Crystal	Symmetry	Case	Method	Remark	Result
Mn8SeTe7	P3m1	-	PBEsol	not the ground state	total magnetic moment per atom 2.46 μB/atom
NiCu3Ag2	P-3m1, no. 164	-	r2SCAN+rVV10	-	E_form 0.17 eV/atom
Ba2MgAu	P4/mmm, no. 123	-	PBEsol	-	mean ρ0 × λ over crystal directions 13.64 10⁻¹⁶ Ω m²; in-plane ρ0 × λ (⊥ c) 12.81 10⁻¹⁶ Ω m²; ρ0λ along c 15.68 10⁻¹⁶ Ω m²; Poisson's ratio νH in the Hill approximation 0.279; longitudinal sound velocity vl (polycrystalline) 2.669 km s⁻¹; polycrystalline transverse sound velocity 1.478 km s⁻¹
Ga7P3As4	R3m, no. 160	-	HSE06	-	calculated minimum direct energy gap 1.720 eV; direction-averaged hole mass mh (harmonic mean) 0.215 m_e
Rb3Bi3Te2SSe3	Cm, no. 8	-	PET-OMat-S (machine-learned potential)	-	lowest zone-center optical phonon frequency (negative if imaginary) 33.65 cm^-1
BaMg4Ge3	P4/mmm, no. 123	-	SCAN	doubtful: it includes the strain energy of another functional's geometry	E_form -0.46 eV/atom
In2TeSe	Cm, no. 8	under uniaxial strain of +3% in the [010] direction	MACE-MPA-0+D3(BJ) (machine-learned potential)	doubtful: it relaxed to a cell whose proportions differ from the given one's by over 8%	lowest zone-center optical phonon frequency (negative if imaginary) 51.20 cm^-1
Lu2B	Fm-3m, no. 225	-	SevenNet-l3i5 (machine-learned potential)	-	polycrystalline shear modulus in the Voigt-Reuss-Hill approximation 29.76 GPa; Young's modulus E in the Hill approximation 80.08 GPa; elastic constant C11 124.9 GPa; elastic constant C12 57.48 GPa; elastic constant C13 76.35 GPa; elastic constant C33 106.2 GPa
Ba2Ca2SiGeO8	Pm, no. 6	-	PBEsol	without LO-TO splitting	highest-frequency Γ mode without LO–TO splitting 899 cm^-1
Na3Ag3Sb2	R-3m, no. 166	-	r2SCAN+rVV10	doubtful	conduction-band effective mass 0.19 m_e
In3NPSb	P1	-	PBEsol	-	electronic DOS in a window of about ±0.4 eV centered on the Fermi energy 0.149 states/eV per atom
SnPtS2Se2	C2/m, no. 12	under uniaxial strain of -1.6% in the [001] direction	HSE06+D3(BJ)	without LO-TO splitting	highest-frequency Γ mode without LO–TO splitting 349 cm^-1
CaPb3Se4	Cmmm, no. 65	-	HSE06	without LO-TO splitting	highest-frequency Γ mode without LO–TO splitting 176 cm^-1
diindium pentatelluride	I4/m, no. 87	-	PET-OMAD-S (machine-learned potential)	-	polycrystalline shear modulus in the Voigt-Reuss-Hill approximation 15.89 GPa; Young's modulus E in the Hill approximation 38.58 GPa; elastic constant C11 42.83 GPa; elastic constant C12 7.99 GPa; elastic constant C13 12.43 GPa; elastic constant C33 53.26 GPa
zinc silicon nitride	I-42d, no. 122	-	PET-MAD-S 1.6 (machine-learned potential)	without LO-TO splitting	highest-frequency Γ mode without LO–TO splitting 877 cm^-1
TaRuNiZn	F-43m	-	LDA	-	electronic DOS in a window of about ±0.2 eV centered on the Fermi energy 0.725 states/eV per atom; mean Fermi velocity ⟨vF⟩ 3.451 10⁵ m/s
AuPt2Zn	I-4m2, no. 119	-	PBEsol	doubtful: differences from other cells or methods may come from unequal k-meshes, smearings or other settings	lowest zone-center optical phonon frequency (negative if imaginary) 93.26 cm^-1
LaFeMnSi2	I-4m2, no. 119	-	HSE06	-	calculated electronic band gap 0.00 eV
HgZn4Se2Te3	R3m, no. 160	under uniaxial strain of -2.4% in the [11-20] direction	r2SCAN	doubtful: the gap is so narrow that the bands may be crossed or inverted	calculated electronic band gap 0.08 eV
yuanjiangite (AuSn)	-	-	LDA	-	electronic DOS in a window of about ±0.2 eV centered on the Fermi energy 0.315 states/eV per atom; mean Fermi velocity ⟨vF⟩ 11.43 10⁵ m/s
Cu3Ni3Sn2	Fmmm, no. 69	biaxially strained by +3% in the (100) plane	HSE06	-	electronic DOS in a window of about ±0.2 eV centered on the Fermi energy 0.364 states/eV per atom; mean in-plane stress σ∥ (positive = tensile) 1.069 GPa
CdCoCu4O6	Pmm2, no. 25	-	PBEsol	not the ground state	bulk modulus B 87 GPa
GeSiC	P3m1, no. 156	under uniaxial strain of -3% in the [0001] direction	PBEsol	-	electronic DOS in a window of about ±0.2 eV centered on the Fermi energy 0.191 states/eV per atom; axial stress under uniaxial loading (tensile positive) -7.510 GPa
TaV2N	C2/m, no. 12	-	PET-OMat-S (machine-learned potential)	-	volume 12.5 Å³/atom
Ba2IrO4	I4/mmm, no. 139	biaxially strained by -0.5% in the (110) plane	HSE12+SOC	-	electronic DOS in a window of about ±0.2 eV centered on the Fermi energy 0.161 states/eV per atom; strain energy 0.524 meV per atom; mean in-plane stress σ∥ (positive = tensile) -1.137 GPa
AlGa3S2Se4	Cm, no. 8	-	HSE06	doubtful: it includes the strain energy of another functional's geometry	mixing enthalpy with respect to I41md Ga2SSe2 and I41md Al2SSe2 1.279 meV per atom
Ag2AlAsS4	P1, no. 1	biaxially strained by +0.8% in the (001) plane	HSE06	-	calculated minimum direct energy gap 2.145 eV
InGa3As2SbP	Pm, no. 6	-	SCAN	-	calculated electronic band gap 0.00 eV
CuCNS	P63mc	-	HSE06	doubtful: it includes the strain energy of another functional's geometry	E_form 0.10 eV/atom
YAu2In	Fm-3m, no. 225	same cell size and shape as ZrAu2In	PBEsol+SOC	-	electronic DOS in a window of about ±0.2 eV centered on the Fermi energy 0.386 states/eV per atom
Sn4SeTe3	R-3m, no. 166	-	OFR2	doubtful: it includes the strain energy of another functional's geometry	E_form -0.30 eV/atom
MnFe2ZnN	P4/mmm, no. 123	biaxially strained by +2% in the (110) plane	PET-OMat-S (machine-learned potential)	-	strain energy 4.821 meV per atom; mean in-plane stress σ∥ (positive = tensile) 3.410 GPa